compound & symmetry & case & theory & remark & result \\
\hline
amorphous In-Ga-Zn-O (In:Ga:Zn = 2:1:1) & - & random O atom, defects: none & r2SCAN with half a core hole & such values missed their lab check; a learned potential made the glass & O K-edge XAS leading-edge position at a cross section of 0.25 Mb, averaged across the 4 absorbing atoms each bonded to 3 In, with 1 eV broadening and energies calibrated to the measured ZnO peak 530.94 eV; O K-edge XANES onset at 0.25 Mb (mean of the 5 sites with 3 In and 1 Zn nearest neighbours, broadened by 1 eV, energy scale aligned to the measured ZnO peak) 531.55 eV; O K-edge XAS leading-edge position at a cross section of 0.25 Mb, averaged across the 5 absorbing atoms each bonded to 4 In, with 1 eV broadening and energies calibrated to the measured ZnO peak 531.33 eV; O K-edge XANES onset at 0.25 Mb (mean of the 3 sites with 1 In and 2 Ga nearest neighbours, broadened by 1 eV, energy scale aligned to the measured ZnO peak) 532.39 eV; O K-edge NEXAFS centroid position (528 to 548 eV, broadened by 1 eV, energy axis calibrated on the experimental ZnO peak, mean of 32 absorbing sites) 538.62 eV; centroid energy E_c of the O K-edge X-ray absorption spectrum (integration window 528–548 eV, 1 eV broadening, measured ZnO peak as energy calibrant, smallest value for 32 sites) 538.24 eV \\
clean anatase TiO2(101) & - & O atom (bonded to H and C; donating an H bond to O) of intact adsorbed HCOOH, surface coverage 0.86 nm⁻² & PBEsol ΔSCF on r2SCAN+rVV10 geometries & not checked against measurements & O 1s core-level shift (CLS) from the O with H and C as bonded neighbors in an isolated HCOOH molecule -1.65 eV \\
tetragonal (P42/nmc) Hf0.5Zr0.5O2 with Y on 6.25% of the cation sites and compensating vacancies on 1.56% of the O sites & - & clamped to the polar phase's (111) plane at -1% biaxial strain, in its own lowest orientation, one quasi-random Hf15Zr15Y2O63 cell & r2SCAN+rVV10 & the tetragonal cell is distorted, and is tetragonal only on average & volume/cation 33.42 Å³; average in-plane stress (positive = tensile, negative = compressive) -1.5 GPa \\
cyclo[C(CH2)CHCHCHCH]* → cyclo[C(CH)CHCHCHCH]* + H* on Ir(111) & - & - & RPBE//rev-vdW-DF2 & not checked against measurements & surface reaction energy ΔE, each adsorbate in its own cell 0.67 eV \\
amorphous In-Zn oxide (In:Zn = 5:1) & - & O atom (bonded to 3 In and 1 Zn; 3.14 Å from the defect) at an O vacancy holding one H (charge +1; as H on metal; the missing O was bonded to 4 In; nearest metals In at 2.2 Å, In at 2.3 Å, In at 2.5 Å, In at 2.7 Å and Zn at 2.9 Å) & HSE06 on r2SCAN geometries & such values missed their lab check; a learned potential made the glass & ¹⁷O quadrupole coupling constant (C_Q) 2.58 MHz \\
Al2O3 (amorphous, 7.2 surface OH per nm²) & - & C atom (bonded to O and 2 C; C-O 1.25 Å, C-C 1.39 to 1.54 Å) of intact adsorbed hexafluoroacetylacetone (enol), surface coverage 0.90 nm⁻² & r2SCAN+rVV10 & one small patch, and a learned potential made the glass; the surface is metastable, as it has a lower form & height above the topmost non-hydrogen atom of the adsorbate-free surface 0.8 Å \\
TaN(10-11) surface reaction Ta(NH3)I3* → Ta(NH3)I2* + I* (ε phase, N-terminated slab) & - & - & rev-vdW-DF2 & the saddle has no imaginary mode on a rigid slab & Ta-I bond length in the transition state (breaking bond) 3.68 Å; q_Bader(ads) at the TS -0.26 e; zero-point vibrational energy correction to the forward reaction barrier -0.01 eV \\
step Al(C2H5)(ad) + H(ad) → Al(ad) + C2H6(ad) on the Al termination of RuAl(100) & - & - & harmonic transition-state theory on RPBE//rev-vdW-DF2 & a lower minimum lies just before the saddle & 200 °C forward rate constant per site at unit coverages, log10(k/s⁻¹) -0.2; 300 °C forward rate constant per site at unit coverages, log10(k/s⁻¹) 2.2; 400 °C forward rate constant per site at unit coverages, log10(k/s⁻¹) 3.9 \\
diamond cubic silicon & Fd-3m & germanium interstitial, net spin moment: 0 μB for charge +2, 1 μB for charge +1 & r2SCAN & one charge is never the lowest (negative U); from an extrapolated curve; such values missed their lab check & Franck–Condon relaxation energy in charge state +1 after a vertical transition from charge state +2 0.09 eV; Huang–Rhys S of the final charge state +1 after a vertical transition at the geometry of charge state +2 9.9 \\
a-SiO2 with an OH site density of 4.1 sites/nm² & - & tetrakis(dimethylamido)zirconium adsorbed on a full inhibitor layer of bis(dimethylamino)dimethylsilane (bound by SiMe2(NMe2)2 + H* → SiC4H12N* + C2H7N; 2.1 per nm²), less one molecule per cell,, 1.45 nm² surface unit cell & transition-state theory on optB88-vdW//r2SCAN+rVV10 & not checked against measurements; one patch of a glass that a learned potential made; the reference layer relaxed to a lower form; the slab has a lower form; with estimated vibrations & Arrhenius E_a for molecular desorption at 250 °C 1.03 eV; log10 of the rate constant for non-dissociative desorption in s⁻¹ at 150 °C 6.7; log10 of the rate constant for non-dissociative desorption in s⁻¹ at 250 °C 9.1; log10 of the rate constant for non-dissociative desorption in s⁻¹ at 350 °C 10.6 \\
BH2Cl(a) → BHCl(a) + H(a) on the W(110) facet & - & - & harmonic transition-state theory on r2SCAN+rVV10//rev-vdW-DF2 & the same calculation in rev-vdW-DF2 missed its lab check on barriers & log10 k_fwd (s⁻¹) at 200 °C 9.7; log10 k_fwd (s⁻¹) at 300 °C 10.5; log10 k_fwd (s⁻¹) at 400 °C 11.0; lg(k_rev/s⁻¹) at 300 °C, site-normalised, unit coverages 7.4; log10 of the probability of reaction per surface impingement from the gas at 300 °C 0.0 \\
H⁺ release on reaction of aqueous [Ge(C6H4O2)(OH)3]⁻ with H2O to form [Ge(C6H4O2)(OH)4]²⁻ & - & ligand, in any protonation state: catecholate & LC-ωPBE-D3(BJ)/SMD//B3LYP-D4 with no outer waters and a literature proton hydration energy & the same calculation in ωB97M-V/SMD missed its lab check; the method's mean absolute error on like measurements is 4.1 log units & pKa (25 °C) 18.5 \\
molybdenum mononitride & Pnma & vacancy-mediated migration of silicon, substituting for Mo, with an Mo vacancy partner, cell setting b < c < a & optB86b-vdW on r2SCAN geometries & not checked against measurements; the perfect host can distort, which makes this less sure; a structure wasn't relaxed in its final electronic state; activation energies built on it missed their lab check & migration energy along [010] 3.38 eV; upper limit on the migration energy for diffusion in all three dimensions 3.61 eV; peak energy of the highest impurity–vacancy exchange step, measured from the most strongly bound impurity–vacancy pair 3.38 eV \\
atomic C on CH3C-precovered Rh(111) (5.0 CH3C/nm²) & - & 1.01 nm² surface supercell & RPBE//rev-vdW-DF2 & the same calculation in rev-vdW-DF2 missed its lab check on clean surfaces & formation energy relative to CH4(g) and H2(g) 1.96 eV; E_ads − E_ads(clean surface), positive if weaker 0.20 eV \\
MoNI* dissociation to MoN* and I* on the Mo/N termination of β-Mo2N(001) & - & - & optB88-vdW//rev-vdW-DF2 & the same calculation in rev-vdW-DF2 missed its lab check & E_TS − E_IS, with the adsorbed reactant as initial state 0.23 eV \\
bare TiN(100) & - & (benzene)(1,3-cyclohexadiene)ruthenium adsorbed on a full inhibitor layer of acetylacetone (enol) (bound by Hacac → C5H7O2* + ½ H2; 3.4 per nm²), less one molecule per cell,, 1.78 nm² cell, gas at 10 Pa & transition-state theory on r2SCAN+rVV10 & not checked against measurements; its electronic state is in doubt; with estimated vibrations & log10 of the equilibrium fractional coverage of the molecular (non-dissociated) precursor state at 250 °C, ignoring its reactions -8.9 \\
bare Ru(0001) & - & reaction Ru(dmbd)(CO)3 → C9H9O3Ru* + H* (by C-H scission; Ru(dmbd)(CO)3 = tricarbonyl(2,3-dimethylbutadiene)ruthenium) at a full inhibitor layer of acetic acid (bound by AcOH → C2H3O2* + ½ H2; 7.6 per nm²), less one molecule per cell,, 1.57 nm² cell & optB88-vdW//r2SCAN+rVV10 & not checked against measurements; a product has no bond to the surface, and might desorb & ΔE, separated reactants → adsorbed products 0.52 eV \\
gas-phase reaction Si2H6 + HF → SiH2(SiH3)F + H2 & - & - & r2SCAN-D4//PBE0-D3(BJ) & not checked against measurements; the barrier from the reactants' complex may be much higher & Δ‡H (one step, 298 K, from separated reactants) 113.2 kJ/mol \\
surface reaction SiOC(CH3)(CHC(CH3)(O))(ads) → acac(ads) + Si(ads) on Cu(111) & - & acac: acetylacetonate & harmonic transition-state theory on rev-vdW-DF2 & this method missed its lab check on barriers & log10 k_fwd (s⁻¹) at 200 °C 4.8; log10 k_fwd (s⁻¹) at 300 °C 6.2; log10 k_fwd (s⁻¹) at 400 °C 7.1; lg(k_rev/s⁻¹) at 300 °C, site-normalised, unit coverages 11.1 \\
ferroelectric o-phase (Pca21) Hf0.5Zr0.5O2 (001) layer between two grounded Ti-terminated TiN (111) contacts & - & 8 cation planes thick, ordered alloy, rock-salt TiN strained to fit the film, abrupt single-domain model, polarization counted from cubic fluorite, polarized from bottom to top, with one O vacancy between cation planes 3 and 4 from the bottom, on a site that is threefold in the bulk, one per 79 Å², neutral cell, planes counted from the interface that the polarization points away from & r2SCAN+rVV10 & not checked against measurements; the film became distorted at an interface & layer-projected DOS at the Fermi energy, cation layer 7 0.059 per eV per cation; layer-projected DOS at the Fermi energy, cation layer 8 0.32 per eV per cation \\
polar orthorhombic HfO2 (space group 29) with cation-site Mg at 3.12% and compensating O vacancies on 1.56% of the O sublattice & - & 0% biaxially strained (001) film, disorder represented by a single Hf31MgO63 SQS, concerted polarization flip via Pbcm as the oxygens pass between cations from one side of their plane to the other & r2SCAN & the same calculation in r2SCAN+rVV10 missed its lab check; real films switch at far lower fields & ideal coercive field from the steepest point of the switching energy profile, forward 18.2 MV/cm; E_c,int from the path's maximum slope, backward direction 18.2 MV/cm \\
amorphous In-Ga-Zn-O (In:Ga:Zn = 5:1:3) & - & In atom (bonded to 5 O; 3.89 Å from the defect) at an O vacancy holding two H (charge +2; as one H on metal and a hydroxyl; the missing O was bonded to 2 In and 1 Zn; nearest metals In at 2.0 Å, In at 2.1 Å, Zn at 2.3 Å, In at 3.2 Å and Zn at 3.3 Å) & HSE06 on r2SCAN geometries & such values missed their lab check, which had only other elements; a learned potential made the glass & ¹¹⁵In NQCC (C_Q) 160 MHz \\
slab model of the antipolar orthorhombic Pbca HfO2 (100) surface (free-standing, 6 cation layers) & - & clean surfaces, biaxial strain ε = +1.5%, indices of the 10.0 × 5.2 × 5.0 Å bulk cell & HSE06 on r2SCAN+rVV10 geometries & not checked against measurements; it may have no barrier to the lower form; only metastable; the k-mesh can miss a band edge & average bulk-based EA of the two surfaces 2.77 eV \\
bare Mo(110) & - & reaction MoO2Br2 → MoO2Br* + Br* at a full inhibitor layer of (dimethylamino)trimethylsilane (bound by SiMe3(NMe2) → SiC5H14N* + ½ H2; 2.0 per nm²), less one molecule per cell,, 1.54 nm² cell, gas at 10 Pa & transition-state theory on r2SCAN+rVV10 & not checked against measurements; an upper limit; with estimated vibrations & log10 of the fraction of impinging molecules that react at 400 °C 0.0 \\